Calculated properties

tetragonal intermetallic Ni4Cu3Al (space group #139) by HSE12s => calculated E_g 0.00 eV
CaBe2Ge2-type CeNi2As2, (100) facet, 6.3 Å film by DFT (PBEsol) => DOS near E_F (about ±0.2 eV) 1.901 states/eV per atom
Ta2Nb4As3P3 (space group C2), Ge substituting for P (next to 3 Nb and 3 Ta), 1 in 9 by DFT (PBEsol) => ΔE_sub 1.68 eV
tetragonal Fe4Al3Si (iron aluminum silicide) (space group #123) by DFT (PBEsol) => DOS near E_F (about ±0.2 eV) 0.954 states/eV per atom, DOS spin polarization near E_F -49.82 %, G_Hill 122.7 GPa, E_VRH 307.2 GPa, second-order elastic constant C11 327.3 GPa, second-order elastic constant C12 151.7 GPa
rhombohedral Nb2VWC3 (niobium vanadium tungsten carbide) (space group #160), neutral Nb antisite on the W site, 28-atom cell by HSE06 hybrid DFT => DOS near E_F (about ±0.4 eV) 0.245 states/eV per atom
tetragonal Fe2CoSnN (iron cobalt tin nitride) (space group #123), neutral Co vacancy, 30-atom cell, from the pure elements by r2SCAN+rVV10 (remark: doubtful: it includes the strain energy of another functional's geometry) => ΔE_f -0.33 eV
Lu3Sc3In2O (space group Fmm2) by TM (remark: doubtful: it includes the strain energy of another functional's geometry) => alloy formation enthalpy from the Fm-3m parent compounds Sc6In2O and Lu6In2O 3.587 meV/atom
Ti4MoC5 (space group R-3m), B substituting for C (site 1 of 3), 1 in 20 by HSE06 hybrid DFT => ΔE_sub 1.26 eV
YCu4P2 (space group P42/mnm), (001) surface, 7.5 Å film by r2SCAN meta-GGA => surface energy per unit area 1.28 J/m²
monoclinic intermetallic Fe3Co6NiPd5 (space group #8) by EAM (force field) => bulk modulus B_0 167 GPa
rhombohedral Sc2BiSe (scandium bismuth selenide) (space group #160) by LAK => DOS near E_F (about ±0.4 eV) 0.559 states/eV per atom
intermetallic NiFe, (110)-oriented slab, about 10 Å thick ({110} on the underlying cubic axes), with Mn for the outermost Fe by HSE12s => net spin moment 2.20 Bohr magnetons per atom